Calculated properties

Within r2SCAN meta-GGA, layered RhLiO₂ is found to have an electron mass (in the ab plane) of 1.1 m_e and an electron mass (along c) of 1.5 m_e.
AgPd₂Y₅ (I4/mcm, tetragonal) was studied in r2SCAN meta-GGA, where its nearest neighbours (Pd–Pd) equals 2.95 Å, its nearest neighbours (Y–Pd) equals 2.95 Å and its nearest neighbours (Y–Ag) equals 3.27 Å.
Ga₄Mg₄Sr (P4₂/nmc, tetragonal) was studied in r2SCAN meta-GGA, where its interband ε2 (0.5 eV) equals 55, its interband ε2 (0.75 eV) equals 40, its interband ε2 (1 eV) equals 44, its interband ε2 (1.25 eV) equals 42, its interband ε2 (1.5 eV) equals 41 and its interband ε2 (2 eV) equals 35.
Within r2SCAN meta-GGA, Mg2RhIr (Cm) is found to have a states at the Fermi level per eV per atom of its element (Rh 4d) of 0.26 and a states at the Fermi level per eV per atom of its element (Ir 5d) of 0.27.